Simulation summary

Ir2 Pd1 Ta1 [P4/mmm] by r²SCAN -> shear modulus 158 GPa, Young's modulus 404 GPa, Poisson ratio 0.28, density 18.7 g/cm³, hydrostatic bulk modulus 306 GPa, universal anisotropy index 0.30
Fe2CoRhP2 [Pmc21] by r²SCAN -> states at the Fermi level per eV per atom of its element (Fe 3d) 0.73, states at the Fermi level per eV per atom of its element (Co 3d) 0.51, states at the Fermi level per eV per atom of its element (Rh 4d) 0.49, states at the Fermi level per eV per atom of its element (P 3p) 0.12
Bi1 Cr2 O8 Y1 [F222] by r²SCAN+U -> nearest neighbours (Cr–O) 1.70 Å, nearest neighbours (Y–O) 2.34 Å, nearest neighbours (Bi–O) 2.37 Å
MgCuAu6 [P4/mmm] by r²SCAN -> colour CIELAB (L*) 82, colour CIELAB (a*) 19, colour CIELAB (b*) 14, colour CIELAB (C*) 23